Calculated properties

With r2SCAN+U, we obtain for LiFe2P3O10 (P21/m) a formation energy of -2.33 eV per atom. With r2SCAN+U, we obtain for CuCo2(AsO4)2 (P-1) a formation energy of -1.36 eV per atom. With r2SCAN, we obtain for Sr2Au3Al5 (Ibam) a formation energy of -0.62 eV per atom. Calculations on HfTa2Mo (Immm) with r2SCAN yield a formation energy of -0.06 eV per atom. Calculations on CsTiSn2Cl8 (P-1) with r2SCAN+U+rVV10 yield a formation energy of -1.55 eV per atom. Calculations on YCoC (P4/mmm) with r2SCAN yield a formation energy of -0.30 eV per atom. With r2SCAN+rVV10, we obtain for BaMgAgBi2 (I-4m2) a formation energy of -0.57 eV per atom. With r2SCAN, we obtain for MgAg6Sn (P4/mmm) a formation energy of -0.04 eV per atom. With r2SCAN, we obtain for NiPd2Te4 (C2/m) a formation energy of -0.28 eV per atom. Calculations on Mn4AuGaC2 (P-6m2) with r2SCAN yield a formation energy of -0.14 eV per atom. Calculations on BiFeO3 (C2/c) with r2SCAN+U yield a formation energy of -1.52 eV per atom. Calculations on ScZrNi4In2 (P-6m2) with r2SCAN yield a formation energy of -0.41 eV per atom. With r2SCAN, we obtain for TiW2Mn (P4/nmm) a formation energy of -0.01 eV per atom. With r2SCAN+rVV10, we obtain for Rb2MnZr3S8 (R3m) a formation energy of -1.68 eV per atom. With r2SCAN, we obtain for UNp2O6 (Immm) a formation energy of -3.69 eV per atom. Calculations on ZrAu3Al2 (P63/mmc) with r2SCAN yield a formation energy of -0.52 eV per atom. Calculations on Mg2PdAu (P4/mmm) with r2SCAN yield a formation energy of -0.67 eV per atom. With r2SCAN, we obtain for Mg4CuAu5 (P4/mmm) a formation energy of -0.50 eV per atom. Calculations on Cu3Si (Pmm2) with r2SCAN yield a formation energy of 0.00 eV per atom. In the lab, Cu3Si (phase not stated) shows a formation enthalpy of -13.6 kJ/mol. Calculations on LiMnBr3 (P21/m) with r2SCAN+U+rVV10 yield a formation energy of -1.41 eV per atom. With r2SCAN, we obtain for IrZn2 (I4/mmm) a formation energy of -0.23 eV per atom. Calculations on La3NiPt2 (Pnma) with r2SCAN yield a formation energy of -0.92 eV per atom. With r2SCAN, we obtain for Mg2Rh5SnP2 (P4/mbm) a formation energy of -0.72 eV per atom. With r2SCAN, we obtain for Y5Ni2In4 (Pbam) a formation energy of -0.60 eV per atom.